Relaxed structures from a DFT study of Ge at the coincidence interface of Ru(0001) with bcc Ta(110)

They can include metastable forms and reference structures, such as a clean host or a free molecule. Learned potentials proposed many of the starting structures, and made any amorphous part.

A periodic cell (GeRu83Ta40), relaxed in r2SCAN with the first 22 atoms held:
124
Lattice="-4.0563 7.0257 0 -6.7605 -7.0257 0 -0.5443 -0.341 24.4468" pbc="T T T"
Ta -5.84 -5.061 20.402
Ta -8.843 -3.606 20.443
Ta -6.482 -2.196 20.449
Ta -9.472 -0.865 20.43
Ta -4.063 -0.865 20.43
Ta -7.08 0.648 20.432
Ta -1.671 0.648 20.432
Ta -4.488 1.965 20.402
Ta -7.491 3.42 20.443
Ta -5.131 4.83 20.449
Ru -6.695 -4.581 22.696
Ru -5.197 -2.349 22.712
Ru -7.977 -2.241 22.729
Ru -2.569 -2.241 22.729
Ru -9.255 0.135 22.736
Ru -3.846 0.135 22.736
Ru -7.994 2.344 22.735
Ru -2.585 2.344 22.735
Ru -5.344 2.445 22.696
Ru -3.846 4.677 22.712
Ru -6.494 -0.021 22.759
Ru -1.085 -0.021 22.759
Ru -6.035 -5.836 0.427
Ru -7.418 -3.495 0.422
Ru -4.706 -3.518 0.414
Ru -6.033 -1.183 0.426
Ru -8.753 -1.15 0.418
Ru -3.343 -1.149 0.42
Ru -7.366 1.169 0.444
Ru -4.684 1.19 0.428
Ru -1.958 1.169 0.443
Ru -6.066 3.531 0.422
Ru -3.353 3.509 0.412
Ru -4.68 5.842 0.423
Ru -6.042 -4.275 2.532
Ru -7.389 -1.939 2.527
Ru -4.677 -1.947 2.527
Ru -1.98 -1.938 2.526
Ru -8.735 0.403 2.529
Ru -6.026 0.395 2.534
Ru -3.327 0.403 2.527
Ru -0.617 0.396 2.533
Ru -7.392 2.743 2.53
Ru -1.982 2.742 2.528
Ru -4.691 2.753 2.528
Ru -3.324 5.08 2.537
Ru -6.028 -5.835 4.679
Ru -7.381 -3.498 4.684
Ru -4.679 -3.498 4.683
Ru -8.731 -1.155 4.672
Ru -6.024 -1.154 4.669
Ru -3.325 -1.157 4.671
Ru -7.381 1.19 4.674
Ru -4.677 1.188 4.668
Ru -1.973 1.188 4.671
Ru -6.031 3.527 4.68
Ru -3.327 3.529 4.674
Ru -4.675 5.873 4.669
Ru -6.025 -4.276 6.834
Ru -7.354 -1.94 6.805
Ru -4.66 -1.927 6.821
Ru -1.953 -1.938 6.81
Ru -8.728 0.408 6.805
Ru -6.03 0.414 6.809
Ru -3.317 0.405 6.809
Ru -0.621 0.428 6.804
Ru -7.373 2.761 6.829
Ru -4.676 2.75 6.812
Ru -1.967 2.761 6.818
Ru -3.314 5.096 6.819
Ru -6.029 -5.846 8.928
Ru -7.373 -3.484 8.947
Ru -4.668 -3.469 8.923
Ru -8.686 -1.165 8.888
Ru -3.258 -1.165 8.906
Ru -6.004 -1.135 8.918
Ru -7.398 1.199 8.917
Ru -4.668 1.179 8.911
Ru -1.993 1.216 8.916
Ru -6.011 3.53 8.949
Ru -3.325 3.547 8.897
Ru -4.663 5.902 8.893
Ge -9.98 -1.814 11.019
Ru -6.059 0.524 11.027
Ru -5.994 -4.332 11.064
Ru -7.134 -1.98 11.129
Ru -4.576 -1.868 11.053
Ru -3.33 0.348 11.056
Ru -8.727 0.38 11.058
Ru -0.702 0.605 11.079
Ru -4.653 2.666 11.077
Ru -7.433 2.773 11.096
Ru -2.016 2.837 11.125
Ru -5.798 5.032 11.146
Ta -7.426 -4.369 13.375
Ta -5.043 -2.993 13.355
Ta -8.099 -1.519 13.375
Ta -2.688 -1.507 13.384
Ta -10.935 -0.228 13.36
Ta -5.515 -0.207 13.363
Ta -8.506 1.285 13.384
Ta -3.087 1.304 13.38
Ta -6.095 2.665 13.363
Ta -3.716 4.007 13.375
Ta -5.962 -5.044 15.726
Ta -8.929 -3.659 15.726
Ta -6.512 -2.244 15.739
Ta -9.482 -0.837 15.731
Ta -4.078 -0.839 15.73
Ta -7.029 0.55 15.731
Ta -1.621 0.556 15.74
Ta -4.612 1.981 15.735
Ta -7.566 3.37 15.73
Ta -5.154 4.779 15.739
Ta -7.409 -4.346 18.05
Ta -5.004 -2.921 18.071
Ta -7.966 -1.545 18.069
Ta -2.558 -1.543 18.068
Ta -10.955 -0.118 18.068
Ta -5.551 -0.115 18.066
Ta -8.504 1.284 18.069
Ta -3.099 1.282 18.073
Ta -6.057 2.683 18.054
Ta -3.651 4.102 18.071

A periodic cell (GeRu83Ta40), relaxed in r2SCAN with the first 22 atoms held:
124
Lattice="-4.0563 7.0257 0 -6.7605 -7.0257 0 -0.5443 -0.341 24.4468" pbc="T T T"
Ta -5.84 -5.061 20.402
Ta -8.843 -3.606 20.443
Ta -6.482 -2.196 20.449
Ta -9.472 -0.865 20.43
Ta -4.063 -0.865 20.43
Ta -7.08 0.648 20.432
Ta -1.671 0.648 20.432
Ta -4.488 1.965 20.402
Ta -7.491 3.42 20.443
Ta -5.131 4.83 20.449
Ru -6.695 -4.581 22.696
Ru -5.197 -2.349 22.712
Ru -7.977 -2.241 22.729
Ru -2.569 -2.241 22.729
Ru -9.255 0.135 22.736
Ru -3.846 0.135 22.736
Ru -7.994 2.344 22.735
Ru -2.585 2.344 22.735
Ru -5.344 2.445 22.696
Ru -3.846 4.677 22.712
Ru -6.494 -0.021 22.759
Ru -1.085 -0.021 22.759
Ru -6.049 -5.849 0.428
Ru -7.432 -3.508 0.42
Ru -4.72 -3.532 0.416
Ru -8.767 -1.162 0.419
Ru -6.047 -1.197 0.426
Ru -3.357 -1.16 0.418
Ru -7.38 1.155 0.445
Ru -4.696 1.177 0.424
Ru -1.973 1.154 0.441
Ru -6.081 3.517 0.421
Ru -3.368 3.495 0.414
Ru -4.695 5.83 0.426
Ru -6.069 -4.297 2.531
Ru -7.415 -1.962 2.526
Ru -4.702 -1.97 2.523
Ru -2.006 -1.963 2.525
Ru -8.761 0.379 2.532
Ru -6.051 0.369 2.534
Ru -3.352 0.379 2.542
Ru -0.643 0.37 2.534
Ru -7.416 2.717 2.528
Ru -4.715 2.728 2.531
Ru -2.009 2.718 2.528
Ru -3.351 5.055 2.525
Ru -6.067 -5.874 4.668
Ru -7.419 -3.531 4.678
Ru -4.718 -3.533 4.674
Ru -8.774 -1.193 4.679
Ru -6.066 -1.19 4.679
Ru -3.363 -1.193 4.673
Ru -7.423 1.15 4.669
Ru -4.716 1.154 4.666
Ru -2.012 1.151 4.668
Ru -6.068 3.49 4.675
Ru -3.366 3.495 4.685
Ru -4.713 5.834 4.68
Ru -6.069 -4.327 6.82
Ru -7.412 -1.982 6.817
Ru -4.72 -1.976 6.805
Ru -1.999 -1.991 6.805
Ru -8.786 0.362 6.821
Ru -6.089 0.364 6.806
Ru -3.375 0.362 6.818
Ru -0.671 0.37 6.807
Ru -7.427 2.709 6.82
Ru -4.717 2.7 6.821
Ru -2.021 2.717 6.811
Ru -3.372 5.049 6.829
Ru -6.109 -5.904 8.94
Ru -7.416 -3.561 8.909
Ru -4.726 -3.523 8.92
Ru -8.755 -1.216 8.903
Ru -6.074 -1.187 8.929
Ru -3.34 -1.219 8.889
Ru -7.461 1.15 8.922
Ru -4.747 1.119 8.913
Ru -2.04 1.16 8.887
Ru -6.064 3.452 8.918
Ru -3.381 3.49 8.942
Ru -4.729 5.839 8.935
Ge -3.429 0.236 11.01
Ru -6.022 -4.366 11.086
Ru -7.33 -2.095 11.052
Ru -4.696 -1.944 11.062
Ru -8.866 0.301 11.054
Ru -6.284 0.371 11.124
Ru -0.835 0.402 11.13
Ru -4.683 2.586 11.126
Ru -7.444 2.745 11.055
Ru -2.033 2.768 11.069
Ru -5.905 4.866 11.091
Ru -3.332 5.124 11.068
Ta -7.367 -4.262 13.357
Ta -4.955 -2.902 13.371
Ta -7.963 -1.4 13.368
Ta -2.564 -1.394 13.354
Ta -10.791 -0.104 13.398
Ta -5.381 -0.079 13.39
Ta -8.39 1.38 13.357
Ta -2.971 1.412 13.377
Ta -6.031 2.776 13.369
Ta -3.605 4.113 13.37
Ta -5.889 -4.963 15.731
Ta -8.845 -3.572 15.736
Ta -6.433 -2.157 15.734
Ta -9.396 -0.758 15.732
Ta -3.992 -0.76 15.727
Ta -6.948 0.636 15.742
Ta -1.546 0.643 15.737
Ta -4.527 2.066 15.729
Ta -7.497 3.448 15.722
Ta -5.082 4.864 15.736
Ta -6.019 2.727 18.048
Ta -7.371 -4.299 18.053
Ta -4.962 -2.88 18.069
Ta -7.922 -1.499 18.068
Ta -2.515 -1.498 18.068
Ta -10.917 -0.07 18.065
Ta -5.506 -0.071 18.064
Ta -8.465 1.329 18.074
Ta -3.056 1.329 18.073
Ta -3.611 4.147 18.071

A periodic cell (GeRu83Ta40), relaxed in r2SCAN with the first 22 atoms held:
124
Lattice="-4.0563 7.0257 0 -6.7605 -7.0257 0 -0.5443 -0.341 24.4468" pbc="T T T"
Ta -5.84 -5.061 20.402
Ta -8.843 -3.606 20.443
Ta -6.482 -2.196 20.449
Ta -9.472 -0.865 20.43
Ta -4.063 -0.865 20.43
Ta -7.08 0.648 20.432
Ta -1.671 0.648 20.432
Ta -4.488 1.965 20.402
Ta -7.491 3.42 20.443
Ta -5.131 4.83 20.449
Ru -6.695 -4.581 22.696
Ru -5.197 -2.349 22.712
Ru -7.977 -2.241 22.729
Ru -2.569 -2.241 22.729
Ru -9.255 0.135 22.736
Ru -3.846 0.135 22.736
Ru -7.994 2.344 22.735
Ru -2.585 2.344 22.735
Ru -5.344 2.445 22.696
Ru -3.846 4.677 22.712
Ru -6.494 -0.021 22.759
Ru -1.085 -0.021 22.759
Ru -6.054 -5.837 0.425
Ru -7.437 -3.495 0.417
Ru -4.725 -3.52 0.412
Ru -8.771 -1.151 0.418
Ru -6.053 -1.184 0.422
Ru -3.363 -1.151 0.42
Ru -7.384 1.167 0.441
Ru -4.702 1.189 0.426
Ru -1.977 1.167 0.442
Ru -6.085 3.53 0.42
Ru -3.373 3.505 0.411
Ru -4.701 5.841 0.426
Ru -6.076 -4.277 2.527
Ru -7.423 -1.943 2.534
Ru -4.71 -1.949 2.523
Ru -2.016 -1.943 2.526
Ru -8.768 0.401 2.526
Ru -6.06 0.391 2.533
Ru -3.361 0.401 2.528
Ru -0.653 0.391 2.53
Ru -7.425 2.739 2.528
Ru -4.725 2.748 2.531
Ru -2.017 2.739 2.525
Ru -3.36 5.076 2.521
Ru -6.081 -5.841 4.661
Ru -7.434 -3.506 4.67
Ru -4.728 -3.502 4.679
Ru -8.786 -1.158 4.67
Ru -6.076 -1.159 4.668
Ru -3.373 -1.159 4.673
Ru -7.433 1.183 4.673
Ru -4.725 1.187 4.671
Ru -2.029 1.179 4.668
Ru -6.081 3.522 4.682
Ru -3.379 3.524 4.673
Ru -4.729 5.866 4.669
Ru -6.073 -4.285 6.8
Ru -7.432 -1.943 6.805
Ru -4.721 -1.943 6.804
Ru -2.025 -1.942 6.813
Ru -8.797 0.416 6.795
Ru -6.095 0.419 6.8
Ru -3.388 0.398 6.825
Ru -0.69 0.415 6.812
Ru -7.452 2.746 6.832
Ru -4.726 2.746 6.828
Ru -2.046 2.747 6.808
Ru -3.393 5.081 6.799
Ru -8.802 -1.147 8.844
Ru -6.122 -5.836 8.912
Ru -7.444 -3.535 8.877
Ru -4.757 -3.48 8.946
Ru -3.371 -1.175 8.917
Ru -6.066 -1.137 8.869
Ru -7.476 1.183 8.934
Ru -4.764 1.169 8.931
Ru -2.068 1.218 8.936
Ru -6.089 3.509 8.929
Ru -3.386 3.547 8.939
Ru -4.743 5.887 8.914
Ge -7.335 -1.994 10.842
Ru -8.896 0.372 11.042
Ru -5.992 5.021 11.033
Ru -3.378 5.169 11.046
Ru -6.015 -4.385 11.148
Ru -4.695 -1.883 11.111
Ru -3.461 0.364 11.077
Ru -6.185 0.464 11.14
Ru -0.783 0.476 11.089
Ru -4.705 2.673 11.08
Ru -7.48 2.785 11.089
Ru -2.05 2.854 11.171
Ta -7.939 -1.502 13.31
Ta -7.338 -4.354 13.406
Ta -4.884 -2.992 13.387
Ta -2.562 -1.441 13.38
Ta -10.791 -0.151 13.382
Ta -5.376 -0.14 13.413
Ta -8.351 1.268 13.377
Ta -2.982 1.331 13.382
Ta -6.011 2.732 13.36
Ta -3.582 4.072 13.367
Ta -5.869 -5.025 15.742
Ta -8.846 -3.637 15.741
Ta -6.433 -2.221 15.722
Ta -9.376 -0.825 15.701
Ta -3.987 -0.81 15.74
Ta -4.535 2.019 15.74
Ta -7.481 3.396 15.74
Ta -5.076 4.817 15.736
Ta -6.94 0.576 15.759
Ta -1.533 0.585 15.758
Ta -7.368 -4.333 18.056
Ta -4.965 -2.906 18.07
Ta -7.921 -1.533 18.065
Ta -2.511 -1.521 18.074
Ta -10.907 -0.104 18.066
Ta -5.508 -0.1 18.071
Ta -8.462 1.299 18.078
Ta -3.057 1.303 18.079
Ta -6.019 2.704 18.057
Ta -3.61 4.118 18.071

A periodic cell (GeRu83Ta40), relaxed in r2SCAN with the first 22 atoms held:
124
Lattice="-4.0563 7.0257 0 -6.7605 -7.0257 0 -0.5443 -0.341 24.4468" pbc="T T T"
Ta -5.84 -5.061 20.402
Ta -8.843 -3.606 20.443
Ta -6.482 -2.196 20.449
Ta -9.472 -0.865 20.43
Ta -4.063 -0.865 20.43
Ta -7.08 0.648 20.432
Ta -1.671 0.648 20.432
Ta -4.488 1.965 20.402
Ta -7.491 3.42 20.443
Ta -5.131 4.83 20.449
Ru -6.695 -4.581 22.696
Ru -5.197 -2.349 22.712
Ru -7.977 -2.241 22.729
Ru -2.569 -2.241 22.729
Ru -9.255 0.135 22.736
Ru -3.846 0.135 22.736
Ru -7.994 2.344 22.735
Ru -2.585 2.344 22.735
Ru -5.344 2.445 22.696
Ru -3.846 4.677 22.712
Ru -6.494 -0.021 22.759
Ru -1.085 -0.021 22.759
Ru -6.033 -5.848 0.424
Ru -7.415 -3.507 0.42
Ru -4.704 -3.53 0.413
Ru -8.749 -1.161 0.418
Ru -6.03 -1.195 0.423
Ru -3.341 -1.16 0.418
Ru -7.363 1.157 0.444
Ru -4.68 1.179 0.427
Ru -1.954 1.156 0.44
Ru -6.064 3.519 0.421
Ru -3.351 3.496 0.412
Ru -4.677 5.832 0.423
Ru -6.037 -4.294 2.53
Ru -7.384 -1.96 2.525
Ru -4.673 -1.967 2.524
Ru -1.977 -1.959 2.524
Ru -8.73 0.381 2.528
Ru -6.022 0.373 2.534
Ru -3.322 0.382 2.528
Ru -0.613 0.375 2.544
Ru -7.387 2.722 2.528
Ru -4.686 2.731 2.526
Ru -1.977 2.722 2.525
Ru -3.32 5.059 2.522
Ru -6.02 -5.867 4.663
Ru -7.373 -3.527 4.681
Ru -4.671 -3.524 4.676
Ru -8.723 -1.188 4.676
Ru -6.019 -1.186 4.68
Ru -3.32 -1.188 4.672
Ru -7.371 1.158 4.673
Ru -4.672 1.158 4.668
Ru -1.97 1.157 4.668
Ru -6.026 3.495 4.671
Ru -3.321 3.496 4.672
Ru -4.667 5.838 4.669
Ru -6.014 -4.307 6.808
Ru -7.352 -1.986 6.824
Ru -4.648 -1.965 6.828
Ru -8.711 0.363 6.796
Ru -6.02 0.379 6.817
Ru -3.323 0.359 6.801
Ru -0.612 0.377 6.807
Ru -7.374 2.722 6.828
Ru -4.662 2.713 6.818
Ru -1.957 2.732 6.804
Ru -6.017 5.047 6.801
Ru -3.296 5.049 6.799
Ru -5.998 -5.878 8.87
Ru -4.679 -3.53 8.941
Ru -8.674 -1.209 8.901
Ru -5.997 -1.187 8.932
Ru -3.258 -1.201 8.924
Ru -4.662 1.145 8.923
Ru -7.387 1.167 8.914
Ru -2 1.175 8.876
Ru -6.012 3.492 8.934
Ru -3.31 3.495 8.914
Ru -4.635 5.815 8.867
Ru -7.356 -3.567 8.961
Ge -0.73 0.421 10.852
Ru -9.968 -1.945 11.045
Ru -8.709 0.304 11.043
Ru -6.077 0.452 11.03
Ru -7.206 -2.056 11.114
Ru -4.592 -1.925 11.073
Ru -3.374 0.321 11.109
Ru -4.631 2.652 11.082
Ru -7.405 2.764 11.093
Ru -5.862 5.018 11.136
Ru -6.026 -4.465 11.169
Ru -2.025 2.815 11.15
Ta -10.908 -0.094 13.309
Ta -7.45 -4.257 13.406
Ta -5.018 -2.953 13.373
Ta -8.086 -1.456 13.381
Ta -2.671 -1.457 13.399
Ta -5.497 -0.173 13.381
Ta -8.48 1.335 13.379
Ta -3.135 1.388 13.393
Ta -6.076 2.709 13.363
Ta -3.729 4.148 13.373
Ta -5.947 -4.983 15.746
Ta -8.925 -3.594 15.74
Ta -9.494 -0.772 15.711
Ta -4.063 -0.787 15.736
Ta -7.014 0.597 15.742
Ta -1.603 0.613 15.715
Ta -4.607 2.037 15.739
Ta -7.553 3.413 15.739
Ta -6.501 -2.194 15.754
Ta -5.155 4.844 15.753
Ta -7.405 -4.309 18.056
Ta -4.995 -2.899 18.077
Ta -7.966 -1.513 18.068
Ta -2.549 -1.515 18.071
Ta -10.954 -0.08 18.063
Ta -5.544 -0.096 18.071
Ta -8.497 1.31 18.073
Ta -3.088 1.313 18.069
Ta -6.048 2.704 18.058
Ta -3.648 4.135 18.073

A periodic cell (GeRu83Ta40), relaxed in r2SCAN with the first 22 atoms held:
124
Lattice="-4.0563 7.0257 0 -6.7605 -7.0257 0 -0.5443 -0.341 24.4468" pbc="T T T"
Ta -5.84 -5.061 20.402
Ta -8.843 -3.606 20.443
Ta -6.482 -2.196 20.449
Ta -9.472 -0.865 20.43
Ta -4.063 -0.865 20.43
Ta -7.08 0.648 20.432
Ta -1.671 0.648 20.432
Ta -4.488 1.965 20.402
Ta -7.491 3.42 20.443
Ta -5.131 4.83 20.449
Ru -6.695 -4.581 22.696
Ru -5.197 -2.349 22.712
Ru -7.977 -2.241 22.729
Ru -2.569 -2.241 22.729
Ru -9.255 0.135 22.736
Ru -3.846 0.135 22.736
Ru -7.994 2.344 22.735
Ru -2.585 2.344 22.735
Ru -5.344 2.445 22.696
Ru -3.846 4.677 22.712
Ru -6.494 -0.021 22.759
Ru -1.085 -0.021 22.759
Ru -6.051 -5.848 0.427
Ru -7.436 -3.509 0.419
Ru -4.723 -3.53 0.414
Ru -8.77 -1.162 0.421
Ru -6.051 -1.195 0.426
Ru -3.362 -1.162 0.422
Ru -7.383 1.155 0.443
Ru -4.7 1.178 0.427
Ru -1.975 1.157 0.442
Ru -6.084 3.518 0.421
Ru -3.37 3.495 0.41
Ru -4.698 5.83 0.425
Ru -6.074 -4.297 2.531
Ru -7.422 -1.962 2.523
Ru -4.708 -1.968 2.524
Ru -2.013 -1.962 2.522
Ru -8.767 0.379 2.531
Ru -6.058 0.372 2.537
Ru -3.358 0.381 2.528
Ru -0.649 0.372 2.532
Ru -7.422 2.718 2.53
Ru -4.722 2.729 2.529
Ru -2.013 2.72 2.541
Ru -3.356 5.058 2.524
Ru -6.075 -5.872 4.676
Ru -7.427 -3.533 4.678
Ru -4.723 -3.53 4.673
Ru -8.781 -1.188 4.683
Ru -6.074 -1.188 4.673
Ru -3.373 -1.191 4.671
Ru -7.43 1.151 4.676
Ru -4.725 1.154 4.675
Ru -2.02 1.153 4.668
Ru -6.077 3.492 4.676
Ru -3.375 3.496 4.67
Ru -4.721 5.837 4.67
Ru -6.069 -4.325 6.815
Ru -7.429 -1.978 6.805
Ru -4.733 -1.976 6.812
Ru -2.018 -1.983 6.805
Ru -8.796 0.359 6.831
Ru -6.091 0.373 6.823
Ru -3.389 0.362 6.805
Ru -0.682 0.375 6.809
Ru -7.438 2.711 6.823
Ru -4.728 2.704 6.811
Ru -2.033 2.712 6.823
Ru -3.378 5.06 6.809
Ru -6.115 -5.893 8.937
Ru -7.425 -3.565 8.892
Ru -4.735 -3.52 8.924
Ru -8.773 -1.224 8.919
Ru -6.096 -1.196 8.925
Ru -3.364 -1.218 8.896
Ru -4.752 1.127 8.936
Ru -7.467 1.152 8.926
Ru -2.064 1.153 8.896
Ru -6.074 3.458 8.919
Ru -3.395 3.498 8.902
Ru -4.742 5.843 8.913
Ge -2.102 2.793 11.049
Ru -6.003 4.964 11.023
Ru -5.999 -4.374 11.093
Ru -7.376 -2.067 11.06
Ru -4.702 -1.891 11.063
Ru -8.856 0.314 11.065
Ru -3.469 0.282 11.058
Ru -6.213 0.377 11.097
Ru -0.808 0.416 11.127
Ru -4.713 2.621 11.114
Ru -7.466 2.751 11.069
Ru -3.407 5.211 11.094
Ta -7.329 -4.228 13.35
Ta -4.927 -2.896 13.373
Ta -7.937 -1.38 13.385
Ta -2.533 -1.38 13.36
Ta -10.766 -0.064 13.419
Ta -5.356 -0.068 13.396
Ta -8.372 1.387 13.367
Ta -2.953 1.384 13.352
Ta -6.012 2.793 13.358
Ta -3.598 4.133 13.363
Ta -5.868 -4.961 15.738
Ta -8.834 -3.572 15.719
Ta -6.421 -2.161 15.735
Ta -9.387 -0.764 15.733
Ta -3.977 -0.753 15.727
Ta -1.532 0.646 15.743
Ta -4.517 2.07 15.72
Ta -7.483 3.451 15.73
Ta -5.076 4.872 15.734
Ta -6.93 0.639 15.752
Ta -6.013 2.726 18.049
Ta -7.367 -4.299 18.051
Ta -4.959 -2.879 18.069
Ta -7.914 -1.498 18.069
Ta -2.509 -1.498 18.07
Ta -10.911 -0.071 18.067
Ta -5.499 -0.07 18.069
Ta -8.46 1.331 18.077
Ta -3.049 1.333 18.069
Ta -3.607 4.146 18.068

A periodic cell (GeRu83Ta40), relaxed in r2SCAN with the first 22 atoms held:
124
Lattice="-4.0563 7.0257 0 -6.7605 -7.0257 0 -0.5443 -0.341 24.4468" pbc="T T T"
Ta -5.84 -5.061 20.402
Ta -8.843 -3.606 20.443
Ta -6.482 -2.196 20.449
Ta -9.472 -0.865 20.43
Ta -4.063 -0.865 20.43
Ta -7.08 0.648 20.432
Ta -1.671 0.648 20.432
Ta -4.488 1.965 20.402
Ta -7.491 3.42 20.443
Ta -5.131 4.83 20.449
Ru -6.695 -4.581 22.696
Ru -5.197 -2.349 22.712
Ru -7.977 -2.241 22.729
Ru -2.569 -2.241 22.729
Ru -9.255 0.135 22.736
Ru -3.846 0.135 22.736
Ru -7.994 2.344 22.735
Ru -2.585 2.344 22.735
Ru -5.344 2.445 22.696
Ru -3.846 4.677 22.712
Ru -6.494 -0.021 22.759
Ru -1.085 -0.021 22.759
Ru -6.036 -5.837 0.427
Ru -7.419 -3.497 0.423
Ru -4.706 -3.519 0.414
Ru -8.753 -1.15 0.419
Ru -6.034 -1.186 0.427
Ru -3.344 -1.15 0.42
Ru -7.367 1.167 0.443
Ru -4.684 1.19 0.425
Ru -1.959 1.168 0.444
Ru -6.067 3.529 0.419
Ru -3.356 3.506 0.412
Ru -4.682 5.841 0.425
Ru -6.043 -4.277 2.531
Ru -4.678 -1.95 2.523
Ru -7.391 -1.94 2.527
Ru -1.981 -1.941 2.525
Ru -8.735 0.401 2.531
Ru -6.027 0.392 2.531
Ru -3.327 0.399 2.528
Ru -0.621 0.391 2.534
Ru -7.391 2.738 2.527
Ru -4.691 2.749 2.542
Ru -1.984 2.739 2.529
Ru -3.327 5.077 2.523
Ru -6.031 -5.842 4.672
Ru -7.383 -3.503 4.673
Ru -4.682 -3.501 4.673
Ru -8.733 -1.158 4.673
Ru -6.029 -1.16 4.67
Ru -3.325 -1.161 4.671
Ru -7.383 1.184 4.679
Ru -4.678 1.184 4.667
Ru -1.974 1.182 4.681
Ru -6.033 3.524 4.673
Ru -3.328 3.526 4.673
Ru -4.675 5.868 4.681
Ru -6.025 -4.28 6.818
Ru -7.364 -1.945 6.813
Ru -4.665 -1.933 6.817
Ru -1.956 -1.944 6.81
Ru -8.726 0.403 6.817
Ru -6.031 0.412 6.804
Ru -3.316 0.397 6.806
Ru -0.628 0.411 6.825
Ru -7.383 2.747 6.816
Ru -4.671 2.744 6.824
Ru -1.969 2.752 6.814
Ru -3.313 5.098 6.809
Ru -6.026 -5.844 8.918
Ru -7.377 -3.506 8.934
Ru -4.685 -3.478 8.917
Ru -8.68 -1.165 8.901
Ru -3.277 -1.175 8.894
Ru -6.005 -1.135 8.914
Ru -7.399 1.206 8.932
Ru -4.672 1.178 8.907
Ru -1.999 1.205 8.929
Ru -6.024 3.514 8.914
Ru -3.324 3.556 8.899
Ru -4.658 5.877 8.924
Ru -0.671 0.509 11.043
Ge -4.603 2.661 11.046
Ru -6.003 -4.331 11.063
Ru -7.23 -1.966 11.089
Ru -4.612 -1.878 11.052
Ru -10.006 -1.841 11.053
Ru -8.765 0.337 11.062
Ru -3.285 0.271 11.087
Ru -6.088 0.489 11.077
Ru -7.468 2.78 11.098
Ru -2.014 2.807 11.114
Ru -5.881 5.026 11.122
Ta -3.693 4.043 13.345
Ta -7.425 -4.352 13.364
Ta -5.031 -2.99 13.354
Ta -8.08 -1.507 13.389
Ta -2.673 -1.513 13.41
Ta -10.906 -0.202 13.367
Ta -5.497 -0.204 13.379
Ta -8.477 1.294 13.383
Ta -3.054 1.289 13.374
Ta -6.102 2.669 13.355
Ta -5.949 -5.03 15.729
Ta -8.912 -3.649 15.718
Ta -6.502 -2.234 15.747
Ta -9.469 -0.831 15.73
Ta -4.061 -0.821 15.735
Ta -7.013 0.565 15.743
Ta -1.598 0.558 15.737
Ta -4.598 1.991 15.719
Ta -7.561 3.378 15.733
Ta -5.143 4.784 15.741
Ta -7.404 -4.337 18.05
Ta -6.048 2.688 18.05
Ta -4.997 -2.917 18.073
Ta -7.961 -1.536 18.071
Ta -2.549 -1.537 18.072
Ta -10.95 -0.111 18.07
Ta -5.542 -0.111 18.07
Ta -8.499 1.291 18.07
Ta -3.089 1.291 18.069
Ta -3.645 4.107 18.068
